Simulation summary

When Zr₅Sb₃P (space group #193) (relaxed using the r2SCAN functional) is calculated with LAK + Boltzmann transport with a constant relaxation time (remark: the same calculation in r2SCAN missed its lab check on Hall coefficients for a constant mean free path), the weak-field ordinary Hall coefficient at 295 K with the magnetic field along the a axis is -6.14 ×10⁻¹⁰ m³/C, the low-field ordinary RH (295 K, H ∥ c) is -14.4 ×10⁻¹⁰ m³/C and the ordinary Hall effect (OHE) coefficient averaged over orientations at 295 K (weak field, negative for electrons) is -8.89 ×10⁻¹⁰ m³/C.

When SiH₂N(C(CH₃)(NCH(CH₃)₂))(CH(CH₃)₂) adsorbed on the Cu(111) surface is calculated with rev-vdW-DF2, the nearest surface Cu distance from adsorbate N is 2.10 Å, the nearest surface Cu distance from adsorbate Si is 2.41 Å, the r_max(C–C), adsorbate-internal bonds is 1.53 Å, the longest carbon-nitrogen bond length in the adsorbate is 1.49 Å, the d(N–Si) in the adsorbate is 1.81 Å and the longest silicon-hydrogen bond length in the adsorbate is 1.51 Å.

When substitutional Ge on the Se site in γ-indium monoselenide (3a site, CN = 3 (In), d_avg = 2.65 Å) is calculated with DD-RSH-CAM, the minimum Ge–In interatomic distance in charge state 0 is 2.58 Å, the off-center displacement of Ge (charge state 0) is 0.19 Å, the minimum Ge–In interatomic distance in charge state -1 is 2.60 Å, the off-center displacement of Ge (charge state -1) is 0.21 Å, the minimum Ge–In interatomic distance in charge state -2 is 2.62 Å and the off-center displacement of Ge (charge state -2) is 0.54 Å.

We ran rev-vdW-DF2 on NbF₅(ads) → NbF₄(ads) + F(ads) on Si-terminated NbSi₂(101̄2) (remark: this method missed its lab check) and found that its barrier height from the adsorbed reactant to the transition state is 0.01 eV and its transition-state energy referenced to the vapour-phase reactant is -0.70 eV.

When WCl5 adsorbed on a full inhibitor layer of bis(dimethylamino)dimethylsilane (bound by SiMe2(NMe2)2 → SiC4H12N* + C2H6N*; 1.3 per nm²) on bare tungsten(110) (A = 1.48 nm² per cell) is calculated with transition-state theory on optB88-vdW//r2SCAN+rVV10 (remark: not checked against measurements; it binds more strongly between the inhibitors; the adsorbed precursor is ionized, so this holds only at about one per cell; with estimated vibrations), the Arrhenius activation energy of molecular desorption at 400 °C is 1.25 eV, the log10 of the molecular desorption rate constant in s⁻¹ at 250 °C is 4.9, the log10 of the molecular desorption rate constant in s⁻¹ at 400 °C is 7.6 and the log10 of the molecular desorption rate constant in s⁻¹ at 550 °C is 9.3.

When an individual Mo ad-atom on Mo(110) whose topmost layer has one in four atoms replaced by Bi is calculated with DFT-PBEsol (remark: the same calculation in r2SCAN+rVV10 missed its lab check on metal adatoms; the adatom is metastable, as it's lower once it enters or rearranges the surface; the adatom is partly embedded, or the surface buckles under it; the added element's arrangement is assumed), the ΔE_ads from the free atom (negative = exothermic) is -4.779 eV.

When an O atom (bonded to 2 In, 1 Ga and 1 Zn; 3.50 Å from the defect) at an O vacancy (charge 0; the missing O was bonded to 2 In and 1 Ga; nearest metals In at 1.7 Å, In at 1.9 Å, Ga at 2.3 Å, In at 3.3 Å and In at 3.7 Å) in amorphous indium gallium zinc oxide with an atomic ratio of In:Ga:Zn = 3:1:2 is calculated with DFT-r2SCAN (remark: not checked against measurements; a learned potential made the glass; it may ionize in a larger cell; with the core hole its sign may differ), the initial-state O 1s core-level binding energy shift relative to the O average in the defect-free film is 0.49 eV and the initial-state O 1s core-level shift (CLS) from the same atom's binding energy in the pristine structure is -0.12 eV.

When the dissociation of adsorbed RuO into adsorbed Ru and O on Ru(0001) is calculated with harmonic transition-state theory on RPBE//rev-vdW-DF2, the decadic logarithm of the forward rate coefficient in s⁻¹ at 200 °C is 5.3, the decadic logarithm of the forward rate coefficient in s⁻¹ at 300 °C is 6.5, the decadic logarithm of the forward rate coefficient in s⁻¹ at 400 °C is 7.3 and the log10 of the reverse rate constant in s⁻¹ at 300 °C, per site at unit coverages is 6.0.

We ran PBE0-D3(BJ)//ωB97X-D3(BJ) on the electron-induced heterolytic cleavage SiF₂Br → SiF₂⁺ + Br⁻ in the gas phase (remark: not checked against measurements) and found that its thermochemical threshold at 0 K is 9.47 eV.

When Au impurity in titanium mononitride (space group #225) (chemical potentials bounded by the elemental phases or spontaneous vacancy formation, competing compounds not considered) is calculated with optB86b-vdW on r2SCAN geometries (remark: the same calculation in r2SCAN missed its lab check), the equilibrium activation energy for diffusion by the N vacancy mechanism, relative to its most stable site (Ti-rich limit) is 3.40 eV and the Q (V_N mechanism, equilibrium, N-rich, from the most stable site) is 8.68 eV.

We ran r2SCAN+rVV10 on the reaction [CH3S]* + Hf(NMe2)4 → NMe2* + [CH3S]Hf(NMe2)3 (Hf(NMe2)4 = tetrakis(dimethylamido)hafnium) at a full inhibitor layer of methanethiol (bound by MeSH + OH* → CH3S* + H2O; 3.3 per nm²), less one molecule per cell, on a-HfO₂ with an OH site density of 6.7 sites/nm² (A = 1.19 nm² per cell) (remark: not checked against measurements; one patch of a glass that a learned potential made) and found that its reaction energy from the separated reactants to the separated products is 0.19 eV.

When Pt(CH3)2(CO)2 adsorbed on Si-terminated PtSi(011) (axes b < a < c) is calculated with r2SCAN+rVV10//rev-vdW-DF2 (remark: the same calculation in rev-vdW-DF2 missed its lab check), the E_ads (negative if bound) is -1.64 eV and the formation energy taking Pt(s), CH₄(g), H₂O(g) and H₂(g) as the reference states is 5.37 eV.

We ran DFT-r2SCAN on an In atom (bonded to 6 O; 2.81 Å from the defect) at an O vacancy holding two H (charge +2; as one H on metal and a hydroxyl; the missing O was bonded to 2 In and 2 Zn; nearest metals Zn at 2.0 Å, In at 2.1 Å, In at 2.6 Å, Zn at 3.0 Å and Zn at 3.0 Å) in a-InZnO (In:Zn = 1:2) (remark: such values missed their lab check, which had only other elements; a learned potential made the glass) and found that its ¹¹⁵In nuclear quadrupole coupling constant (C_Q) is -285 MHz and its η (EFG) is 0.51.

We ran DFT (LDA) on perovskite SrTiO₃ with 2 Er substituting for Ti and 1 O vacancy per 4 formula units (0 K clamped monodomain response, lowest-energy atomic arrangement found, zero-stress geometry in Pm, axes apc ≤ bpc ≤ cpc) (remark: the same calculation in r2SCAN+rVV10 missed its lab check; omits the quantum motion that keeps real SrTiO3 non-polar) and found that its relative permittivity εr in the a direction from the D–E chord between ±1 MV/cm is 23.9, its field-induced polarization along a at 1 MV/cm (stiffer sense) is 2.03 μC/cm2, its energy storage density at 1 MV/cm along the a axis, in the stiffer sense is 1.01 J/cm³, its a-axis polarisation induced by a field of 1 MV/cm in the more polarisable sense is 2.04 μC/cm2 and its energy storage density at 1 MV/cm along the a axis, in the softer sense is 1.02 J/cm³.

When the reaction In(C2H5)* + 2 F* → In vacancy + InF2(C2H5)(g) at a top In atom (originally bonded to 6 F) on InF3(01-12) (1.17 nm² cell) is calculated with rev-vdW-DF2//r2SCAN+rVV10 (remark: not checked against measurements; a state may be metastable), the E_des of the etch product is 3.36 eV.

When free-standing single layer of 1T-ZrS₂ with one adsorbed aluminum atom is calculated with rev-vdW-DF2 (remark: depends on the cell's size; not checked against measurements), the binding energy of the free neutral atom to the sheet (positive if bound) is 2.82 eV.

We ran PBEsol ΔSCF on r2SCAN+rVV10 geometries on a surface N atom (bonded to H and Si, and to Hf of the adsorbate; donating an H bond to N; level with the adsorbate-free surface's top heavy atom) beside the adsorbed product of the step N-Hf(C5H5)(NMe2)2* + NH3 → N-Hf(C5H5)(NH2)(NMe2)* + HNMe2 (earlier: HfCp(NMe2)3 binds at N-H and loses NMe2 as HNMe2) on β-Si3N4(0001) with 6.0 NH2 and 6.0 NH per nm² (coverage 0.67 per nm²) (remark: its lab check passed, but had no case like this; the product may have lower forms) and found that its N 1s XPS binding energy referred to the vacuum level of the surface before adsorption and calibrated to a single measured peak is 400.48 eV and its N 1s CLS relative to the substrate component is -0.08 eV.

We ran RPBE//r2SCAN+rVV10 on the reaction ZnH* + F* + H2(g) → ZnH2* + HF(g) at a top Zn atom (originally bonded to 4 F and 1 O) on fluorinated (101̄0)-oriented wurtzite ZnO, fluorine areal density 11.9×10¹⁴ cm⁻² (surface area of 1.34 nm² per cell) (remark: not checked against measurements; a state may be metastable; the surface is metastable, as it has a lower form) and found that its reaction energy of the ligand's uptake is 0.42 eV.

When an extra Ru atom in borosilicate glass with four B to 15 Si (total charge +1, EF halfway between the band edges, sample mean over cells with the metal at each cell's lowest-energy site) is calculated with r2SCAN+rVV10 on r2SCAN geometries (remark: not checked against measurements; the glass is a bond-switching model), the solution energy relative to bulk Ru is 4.80 eV and the solution energy relative to an isolated Ru atom is -1.87 eV.

We ran scalar-relativistic r2SCAN on a two-atom system of uncharged K and Y in free space (pair energy minus the sum of the isolated-atom energies, lowest state found) (remark: not checked against measurements) and found that its potential energy of interaction with the atoms 2 Å apart is 4.219 eV, its potential energy of interaction with the atoms 2.2 Å apart is 2.112 eV, its potential energy of interaction with the atoms 2.4 Å apart is 1.016 eV, its potential energy of interaction with the atoms 2.6 Å apart is 0.399 eV, its potential energy of interaction with the atoms 2.8 Å apart is 0.033 eV and its potential energy of interaction with the atoms 3 Å apart is -0.174 eV.

When a surface O atom (bonded to H and Si, and to Hf of the adsorbate; level with the adsorbate-free surface's top heavy atom) beside the adsorbed product of the step Hf-O-H* + AlMe3 → Hf-O-AlMe2* + CH4 (earlier: HfCl4 binds at O-H and loses Cl as HCl, then H2O replaces the grafted group's Cl with OH, releasing HCl (three times)) on α-cristobalite SiO₂(101) surface with 4.9 single silanol groups per nm² (at a coverage of 0.61/nm²) is calculated with r2SCAN on r2SCAN+rVV10 geometries (remark: the product may have lower forms), the ground-state QTAIM charge of O is -1.46 e and the net Bader charge of the core-ionized oxygen atom, core-hole charge included is -0.89 e.

When the initial uptake of Co(CO)3(NO) with no inhibitor on bare Cu(111) versus methylated amorphous SiO₂ (SiOCH model) with 2.8 Si-CH₃ per nm² and 1.4 OH per nm² (precursor supplied at 10 Pa) is calculated with transition-state theory on r2SCAN+rVV10 (no better than guessing on published processes) (remark: this method missed its lab check on sticking probabilities; first steps on ideal surfaces, not a film's selectivity; one patch of a glass that a learned potential made; the limits are for a further step that takes 1 s or no time; the slab may have a lower form; this approach missed its lab check on selectivity), the lower bound on the base-10 logarithm of the uptake rate on Cu(111) relative to SiOCH at 350 °C is 11.0 and the upper limit of the common logarithm of the uptake rate on Cu(111) divided by that on SiOCH, 350 °C is 12.4.

We ran LDA on r2SCAN geometries on slip by 1/3[11-20] on (0001) in WC (space group P-6m2) (remark: not checked against measurements) and found that its unstable stacking-fault energy, relaxed only along the normal is 4699 mJ/m².

We ran DFT-r2SCAN on an O atom (bonded to 2 In and 1 Ga; 3.11 Å from the defect) at an O vacancy (charge +2; the missing O was bonded to 2 In and 1 Zn; nearest metals Zn at 2.0 Å, In at 2.0 Å, In at 2.6 Å, Ga at 3.1 Å and Ga at 3.2 Å) in a-InGaZnO₄ (cooling rate 270 K/ps) (remark: such values missed their lab check; a learned potential made the glass) and found that its ¹⁷O QCC (C_Q) is 4.99 MHz and its η (EFG) is 0.44.

We ran optB88-vdW//rev-vdW-DF2 on *CHCHC → *CHC + *CH on CoSi(100) (Co/Si-terminated, Si precoverage 16.2 nm⁻²) (in-plane cell area 1.17 nm²) (remark: the same calculation in rev-vdW-DF2 missed its lab check on clean surfaces' barriers; the surface itself rearranges; the layer rearranges into a lower form than its reference; the layer is metastable; only an estimate, as no saddle converged) and found that its barrier height from the adsorbed reactant to the transition state is 1.34 eV, its ETS − E(separately adsorbed products) is 2.00 eV and its difference in gas-referenced transition-state energy between the covered and clean surfaces (covered − clean) is -1.42 eV.

When the reaction [C3H7O]* + MoO2Cl2 → Cl* + [C3H7O]MoO2Cl at a full inhibitor layer of isopropanol (bound by iPrOH + OH* → C3H7O* + H2O; 3.6 per nm²), less one molecule per cell, on a-Al₂O₃ with an OH site density of 7.2 sites/nm² (A = 1.11 nm² per cell) is calculated with HSE06-D3(BJ)//r2SCAN+rVV10 (remark: not checked against measurements; an unconfirmed saddle; one patch of a glass that a learned potential made; the slab has a lower form), the apparent barrier (transition state vs. separated reactants) is -0.42 eV and the activation barrier from the adsorbed state is 0.91 eV.

We ran ωB97M-V//PBE0-D3(BJ) on the gas-phase reaction AlMe2(OiPr) + NH3 → AlMe(NH2)(OiPr) + CH4 (remark: not checked against measurements) and found that its ΔH_rxn at 298 K is -91.7 kJ mol⁻¹, its reaction Gibbs free energy at 298 K and 1 bar is -87 kJ mol⁻¹, its reaction Gibbs free energy at 500 K and 1 bar is -85 kJ mol⁻¹ and its reaction Gibbs free energy at 700 K and 1 bar is -84 kJ mol⁻¹.

When hydrogen interstitial (H_i) in a-In-Ga-Zn-O with In:Ga:Zn = 5:1:6 is calculated with DD-PBE0 (remark: a learned potential made the glass; not checked against measurements; some of its traps are shallow in r2SCAN, and may ionise in a larger cell), the standard deviation across sites of the energy of a hydroxyl next to two trapped electrons relative to the hydride in charge state -1 is 0.42 eV.

When the gas-phase reaction Ca(iPr-fmd)2 → Ca(iPr-fmd) + iPr-fmd (iPr-fmd: N,N'-diisopropylformamidinato) is calculated with a collision-limit estimate on PBE0-D3(BJ) (remark: not checked against measurements), the log10(k∞,max/s⁻¹) at 200 °C is -26.6, the log10(k∞,max/s⁻¹) at 300 °C is -18.3 and the log10(k∞,max/s⁻¹) at 400 °C is -12.4.

When the reaction AlH(iPr-amd)* → AlH* + iPr-amd* on Al-terminated θ-CuAl2(001) (iPr-amd: N,N'-diisopropylacetamidinate) is calculated with rev-vdW-DF2 (remark: this method puts whole depositions too far uphill), the ΔE_rxn (species adsorbed separately) is -0.01 eV.

When GaMe3 adsorbed on bare Si(100), with buckled dimers (p(2×2)) (coverage 0.85 × 10¹⁴ cm⁻², molecular state) is calculated with r2SCAN+rVV10 (remark: this method missed its lab check; at best metastable, as a reacted form is lower in r2SCAN+rVV10), the adsorption energy E_ads (negative = exothermic) is -0.59 eV.

We ran DFT-PBEsol on HfO₂, tetragonal, S.G. P42/nmc, 6.25% of cation sites occupied by Si (in-plane cell vectors of the polar phase's (001) plane scaled by +1% biaxial strain, own orientation of lowest energy, one special quasi-random Hf₃₀Si₂O₆₄ cell) (remark: not checked against measurements; the tetragonal cell is distorted, and is tetragonal only on average) and found that its mean optical dielectric constant is 4.95.